Computed values

Ba3 Cu2 O5 S2 Sc2 (I4/mmm) (under biaxial strain of -0.5% in the (110) plane) was studied in MACE-MPA-0 (machine-learned potential), where its ΔE vs. the undeformed cell equals 0.427 meV per atom and its ⟨σ_∥⟩ (tension positive) equals -0.800 GPa.

Mo2 S4 V1 (C2/m) (under uniaxial strain of +2.4% in the [001] direction, other dimensions fixed) was studied in SevenNet-l3i5 (machine-learned potential), where its ΔE vs. the undeformed cell equals 4.884 meV per atom and its uniaxial tensile stress (negative in compression) equals 3.887 GPa.

ordered MgTiIrIn0.5Al0.5 (P-4m2) (under biaxial strain of +1% in the (001) plane) was studied in MACE-MPA-0 (machine-learned potential), where its ΔE vs. the undeformed cell equals 0.914 meV per atom and its ⟨σ_∥⟩ (tension positive) equals 0.911 GPa.

Within r2SCAN, Al1 As4 B1 Ga6 N4 (P1) (under biaxial strain of +3% in the (001) plane) is found to have a ΔE vs. the undeformed cell of 18.85 meV per atom and a ⟨σ_∥⟩ (tension positive) of 6.175 GPa.

CsBiSSe (R3m) (-1.6% biaxial strain in the (0001) plane) was studied in LDA, where its ΔE vs. the undeformed cell equals 3.428 meV per atom and its ⟨σ_∥⟩ (tension positive) equals -1.115 GPa.

Ni3 P4 Pd1 Ti2 Zr1 (Pm) (+3% equibiaxial strain in (001), other strain components zero) was studied in CHGNet 0.3.0 (machine-learned potential), where its ΔE vs. the undeformed cell equals 20.51 meV per atom and its ⟨σ_∥⟩ (tension positive) equals 6.980 GPa.

Within PET-MAD-S 1.6+D3(BJ) (machine-learned potential), Br2 I1 Sc1 (C2/m) (+2.4% equibiaxial strain in (001), other strain components zero) is found to have a ΔE vs. the undeformed cell of 5.685 meV per atom and a ⟨σ_∥⟩ (tension positive) of 1.083 GPa.

Within r2SCAN, Al1 As6 B1 Ga4 (P3m1) (under biaxial strain of -1% in the (11-20) plane) is found to have a ΔE vs. the undeformed cell of 2.310 meV per atom and a ⟨σ_∥⟩ (tension positive) of -1.770 GPa.